Within HSE06, Ba1 Ir1 O6 Si1 in P312 (on the lattice of BaIrGeO6) is found to have a largest on-site spin moment of 1.569 μB. Ni2CuPb in Pmmn was studied in PET-OMat-S (machine-learned potential), where its minimum optical phonon frequency ω_min at the Γ point (imaginary modes negative) equals 70.22 1/cm. Within PET-OMat-S (machine-learned potential), B2 In2 N3 Sb1 in Imm2 (remark: without LO-TO splitting) is found to have an ω_max(Γ) of 1629 1/cm. Within r2SCAN+D3(BJ)-ATM, GaIn3AlN5 (gallium indium aluminum nitride) in R3m is found to have an average volume per atom of 13.6 Å3/atom.